Calculated properties

With HSE06, we obtain for Y on Hf's site next to Y on Hf's site in monoclinic HfO2 in P21/c (charge -1, spin 1/2, about C1 symmetry, nucleus: O with 1 Hf at 2.09 Å and 2 Y at 2.26 to 2.33 Å, with the most spin) (remark: a lower, rearranged state exists) a ¹⁷O isotropic hyperfine coupling constant of -41.3 MHz, a ¹⁷O dipolar hyperfine coupling T (A∥ = a_iso + 2T) of -122 MHz, a ¹⁷O quadrupolar coupling constant CQ of -15.2 MHz, an EFG asymmetry parameter η of 0.18, a local spin population from Voronoi analysis of 0.831 electrons and a s-orbital spin population in the atom's PAW sphere of 0.011 electrons.